[r2SCAN+rVV10] bare W(110), reaction Hf(MeCp)2Me(OMe) → Hf(MeCp)2(OMe)* + Me* (Hf(MeCp)2Me(OMe) = methoxo(methyl)bis(methylcyclopentadienyl)hafnium) at a full inhibitor layer of ethanol (bound by EtOH → C2H5O* + ½ H2; 6.7 per nm²), 1.48 nm² cell (remark: an unconfirmed saddle; the inhibitors move aside, over an unknown barrier): Bader charge of the reacting W atom at the transition state = 0.40 e, Bader charge of the reacting Hf atom at the transition state = 2.05 e, Bader charge of the reacting C atom at the transition state = -0.39 e